Compound & Symmetry & Functional & Result \\
\hline
Mn$_5$Si & Cmmm & r2SCAN & real relative permittivity (n² − k²) at 633 nm 3.9; ε″(633 nm) 21 \\
MoSeS & P-3m1 & r2SCAN+rVV10 & C$_{11}$ 204 GPa; C$_{12}$ 54.2 GPa; C$_{13}$ 14.2 GPa; C$_{33}$ 38.7 GPa; C$_{44}$ 8.2 GPa; C$_{14}$ -0.5 GPa \\